Simulation summary

With vdW-DF-cx, we obtain for B2 zirconium cobalt a site-resolved spin magnetic moment of Zr of 0.00 μB and a site-resolved spin magnetic moment of Co of 0.00 μB.